With transition-state theory on optB88-vdW//r2SCAN+rVV10, we obtain for MoO2Cl2 adsorbed on Ru(0001), with a quarter layer of O in hcp hollows (2×2) (1.01 nm² cell) (remark: not checked against measurements) an Arrhenius activation energy E$_a$,des for desorption of the intact molecule, T = 250 °C of 1.93 eV, a decadic logarithm of the molecular desorption rate constant in s⁻¹ at 150 °C of -5.2, a decadic logarithm of the molecular desorption rate constant in s⁻¹ at 250 °C of -0.7, a decadic logarithm of the molecular desorption rate constant in s⁻¹ at 350 °C of 2.2 and a decadic logarithm of the molecular desorption rate constant in s⁻¹ at 450 °C of 4.3.
Calculations on an O atom (bonded to 1 In and 2 Ga at 1.83 to 2.12 Å) in amorphous ternary oxide containing indium and gallium in a mole ratio of 1 to 5 (melt-quench model no. 1, without defects) with r²SCAN (remark: such values missed their lab check; a learned potential made the glass) yield a ¹⁷O quadrupole coupling constant (C_Q) of 5.46 MHz and a quadrupolar asymmetry parameter η$_Q$ of 0.44.
Calculations on the recoil ejection of N from the surface of bare ZrN(100) surface (N knocked outward at 0° to the surface normal, no atom higher, 5 N-Zr bonds to the substrate, 0.84 nm² supercell at 0 K) with r²SCAN yield a mean length of its N-Zr bonds to the surface (before the kick) of 2.30 Å, a QTAIM charge of the kicked N atom prior to the kick of -1.91 e and a mean Bader charge on the bonded Zr neighbors before the kick of 1.95 e.
With rev-vdW-DF2 on r2SCAN+rVV10 geometries, we obtain for single Pt atom on a freestanding 1L graphene sheet with no defects (remark: not checked against measurements) an out-of-plane migration barrier through the layer from the landing site of 8.66 eV.
Calculations on the etch step (*N)2SiF2 + H2O(g) → (*N)SiF2(OH) + *NH (H2O breaking the Si-N back bond; once the site has reacted with 1 HF; the site also has a dative bond to *NH2) on OH/NH-terminated β-Si$_3$N$_4$(0001) (6.0 OH/nm², 6.0 NH/nm²) (1.50 nm² supercell) with rev-vdW-DF2//r2SCAN+rVV10 (remark: r2SCAN+rVV10 missed its lab check on barriers; the surface is metastable, as it has a lower form) yield a ΔE‡ relative to the adsorbed reactants of 1.04 eV, a relative TS energy (separated reactants = 0) of 0.25 eV and an E$_a$,rev (from an intermediate) of 0.29 eV.
With rev-vdW-DF2, we obtain for the reaction SiH2I2(g) → 1/2 Si(s) + 1/2 SiI4(g) + H2(g) (remark: not checked against measurements) a ZPE-uncorrected reaction energy (electronic energies only) of -0.11 eV, a Gibbs free energy of reaction at 200 °C and 1 bar partial pressure of each gas of -0.29 eV, a Gibbs free energy of reaction at 300 °C and 1 bar partial pressure of each gas of -0.32 eV and a Gibbs free energy of reaction at 400 °C and 1 bar partial pressure of each gas of -0.35 eV.
With rev-vdW-DF2, we obtain for Cr on W's site in free-standing monolayer 2H-WS2 (remark: a lower bound, as the guest's own compounds aren't counted; not checked against measurements) a formation energy of the neutral defect, W-rich, relative to body-centred cubic Cr of 0.56 eV and a formation energy of the neutral defect, S-rich, relative to body-centred cubic Cr of -1.93 eV.
Calculations on the reaction [C3H4F3S]* + MoCl5 → Cl* + [C3H4F3S]MoCl4 at a full inhibitor layer of CF3C2H4SH (bound by CF3C2H4SH + OH* → C3H4SF3* + H2O; 2.7 per nm²), less one molecule per cell, on amorphous Al$_2$O$_3$ with 7.2 OH/nm² (1.11 nm² surface unit cell) with optB88-vdW//r2SCAN+rVV10 (remark: not checked against measurements; from a constrained structure, not a true saddle; one patch of a glass that a learned potential made; the products lie above the transition state; the slab has a lower form) yield an E$_{TS}$ − E(separated reactants) of -1.52 eV.
With harmonic transition-state theory on rev-vdW-DF2, we obtain for H atom transfer from adsorbed CHC to the Si-terminated (112) surface of tetragonal MoSi$_2$, leaving C2* (remark: this method missed its lab check on barriers) a base-10 logarithm of the forward reaction rate constant in s⁻¹ at 200 °C of -7.1, a base-10 logarithm of the forward reaction rate constant in s⁻¹ at 300 °C of -3.5, a base-10 logarithm of the forward reaction rate constant in s⁻¹ at 400 °C of -0.9 and a common logarithm of the rate constant of the back reaction in s⁻¹ per site, at 300 °C and unit coverages of 4.5.
Calculations on a C atom (bonded to 2 F and C, and to Ir of the surface) of intact adsorbed hexafluorobutadiene on Ir(111)-(2×2) with 0.25 ML of O in fcc sites (adsorption density 0.98 nm⁻²) with r2SCAN+rVV10 (remark: at best metastable, as a reacted form is lower; a bond of the surface opens) yield a C-F bond distance of 1.36 Å, a C-C bond distance of 1.54 Å, a C–Ir bond length to the surface of 2.07 Å and a height above the topmost non-hydrogen atom of the adsorbate-free surface of 0.9 Å.
Calculations on the polar o-phase of Hf$_{0.5}$Zr$_{0.5}$O$_2$ (Pca2₁) ((111) film, -2% biaxial strain, Hf$_{16}$Zr$_{16}$O$_{64}$ SQS cell, homogeneous polarization switching via Pbcm with O crossing the cation planes) with r²SCAN (remark: the same calculation in r2SCAN+rVV10 missed its lab check; real films switch at far lower fields) yield a forward intrinsic coercive field (maximum-slope estimate from the switching path) of 15.6 MV/cm and an intrinsic coercive field for backward switching, from the steepest slope of the energy path of 15.6 MV/cm.
With PBE0-D3(BJ)//ωB97X-D3(BJ), we obtain for the gas-phase dissociative ionization e⁻ + BF3(PMe3) → BF3⁺ + PMe3 + 2 e⁻ (remark: not checked against measurements) a 0 K thermochemical limit for the reaction of 15.84 eV.
Calculations on the gas-phase reaction HfCpCl3 + SiF(OSiH3)3 → HfCpCl2F + SiCl(OSiH3)3 (second reactant: a molecular model of a fluoride; surface modeled: silica) with transition-state theory with Eckart tunneling on ωB97M-V//ωB97X-D3(BJ) (remark: not checked against measurements; another of the model's groups binds in the highest saddle, which may lie too low) yield a log10 of the high-pressure-limit rate constant (cm³ molecule⁻¹ s⁻¹) at 100 °C of -25.5, a log10 of the high-pressure-limit rate constant (cm³ molecule⁻¹ s⁻¹) at 200 °C of -23.9, a log10 of the high-pressure-limit rate constant (cm³ molecule⁻¹ s⁻¹) at 300 °C of -22.9 and a log10 of the high-pressure-limit rate constant (cm³ molecule⁻¹ s⁻¹) at 400 °C of -22.1.
With PBEsol, we obtain for a single Cu adatom on Rh(100) (remark: the same calculation in r2SCAN+rVV10 missed its lab check on metal adatoms) an energy change on adsorbing an isolated atom on the surface (negative if bound) of -3.922 eV.
Calculations on polar orthorhombic (Pca21) Hf0.5Zr0.5O2 with Ce on 6.25% of the cation sites (clamped to the polar phase's (111) plane at +3% biaxial strain, in its own lowest orientation, one quasi-random Hf15Zr15Ce2O64 cell) with r²SCAN (remark: not checked against measurements) yield a shortest cell edge in the pseudocubic setting of 5.150 Å, an intermediate-length cell edge in the pseudocubic setting of 5.154 Å and a largest pseudocubic lattice parameter of 5.359 Å.
Calculations on the reaction Mo(CO)6 → Mo(CO)5* + CO at a full inhibitor layer of acetic acid (bound by AcOH + OH* → C2H3O2* + H2O; 3.4 per nm²) on amorphous SiO$_2$ with 4.1 OH/nm² (A = 1.45 nm², P = 10 Pa) with transition-state theory on rev-vdW-DF2//r2SCAN+rVV10 (remark: not checked against measurements; one patch of a glass that a learned potential made; the slab has a lower form; with estimated vibrations) yield a log10 of the first-order rate constant for reaction of the adsorbed species, in s⁻¹, at 250 °C of -2.0.